Calculated properties

Compound; Space group; System; Method; Absorption edge at α = 10 μm⁻¹ [eV]; Power reflection coefficient at 589 nm [%]; Refractive index at a wavelength of 589 nm; 589 nm extinction coefficient; Refractive index at a wavelength of 193 nm; 193 nm extinction coefficient; measured
Al4CO4; Cmc21; +0.5% uniaxial strain along [100]; r2SCANh; 5.939; 7.659; 1.765; 0.000; 2.173; 0.185; unstrained Al4CO4 (orthorhombic): refractive index 1.985 (at 589 nm, least principal value)
NaLiRaSnSe4; I-4; under biaxial strain of -2.4% in the (001) plane; rSCAN; 2.986; 19.17; 2.558; 0.000; 1.976; 1.693; -
In6PAs5; R3; -; r2SCAN; 2.050; 35.38; 3.847; 0.565; 1.238; 2.379; -
InAl5P2As4; P3m1; -; r2SCAN+D3(BJ); 2.997; 28.37; 3.278; 0.067; 1.505; 2.816; -